Calculated properties

Within r2SCAN with independent particles and HSE06's gap, HfO6TiTl4 (Amm2) is found to have a polarization anisotropy of the absorption onset of 0.24 eV, an ε∞ (IPA) of 4.49, a maximum theoretical power conversion efficiency (PCE) of a solar absorber layer 500 nm thick of 1.3 % and an abs. coeff. (589 nm) of 0.00 per μm.
Within r2SCAN with independent particles and HSE06's gap, cubic BAs (F-43m) (gap: HSE06, wavelength: 589, thickness: 500) is found to have a polarization anisotropy of the absorption onset of 0.00 eV, an abs. coeff. (589 nm) of 0.00 per μm, a maximum theoretical power conversion efficiency (PCE) of a solar absorber layer 500 nm thick of 0.0 % and an ε∞ (IPA) of 8.50.
cubic scandium oxide (gap: HSE06, wavelength: 589, thickness: 500) was studied in r2SCAN with independent particles and HSE06's gap, where its polarization anisotropy of the absorption onset equals 0.00 eV, its abs. coeff. (589 nm) equals 0.00 per μm, its maximum theoretical power conversion efficiency (PCE) of a solar absorber layer 500 nm thick equals 0.0 %, its ε∞ (IPA) equals 3.91 and its Abbe number (νd) equals 41.5. When it is measured, the electronic permittivity is 4 (square of refractive index).
Within r2SCAN with independent particles and HSE06's gap, Ga4Se5Zn (P-3m1) is found to have a polarization anisotropy of the absorption onset of 1.44 eV, an ε∞ (IPA) of 7.20, a maximum theoretical power conversion efficiency (PCE) of a solar absorber layer 500 nm thick of 21.9 % and an abs. coeff. (589 nm) of 1.42 per μm.
Ag2In2STe3 (C2) was studied in r2SCAN+rVV10 with independent particles and HSE06's gap, where its polarization anisotropy of the absorption onset equals 0.18 eV, its ε∞ (IPA) equals 8.44, its maximum theoretical power conversion efficiency (PCE) of a solar absorber layer 500 nm thick equals 29.2 % and its abs. coeff. (589 nm) equals 8.35 per μm.
CaIrO3-type ferric oxide was studied in r2SCAN+U with independent particles and r2SCAN+U's gap, where its polarization anisotropy of the absorption onset equals 0.30 eV, its ε∞ (IPA) equals 7.56, its abs. coeff. (589 nm) equals 2.51 per μm and its maximum theoretical power conversion efficiency (PCE) of a solar absorber layer 30 nm thick equals 8.2 %. When Fe2O3 (α, R-3c) is measured, the electronic permittivity is 7 (in the basal plane, 298 K, infrared-active phonon modes).
Within r2SCAN+rVV10 with independent particles and HSE06's gap, Ba16GeO17 (P1) is found to have a polarization anisotropy of the absorption onset of 0.28 eV, an ε∞ (IPA) of 3.92, a maximum theoretical power conversion efficiency (PCE) of a solar absorber layer 500 nm thick of 3.6 % and an abs. coeff. (589 nm) of 0.00 per μm.
spinel S4Y2Zn was studied in r2SCAN+rVV10 with independent particles and HSE06's gap, where its polarization anisotropy of the absorption onset equals 0.00 eV, its ε∞ (IPA) equals 5.71, its maximum theoretical power conversion efficiency (PCE) of a solar absorber layer 500 nm thick equals 11.7 % and its abs. coeff. (589 nm) equals 0.47 per μm.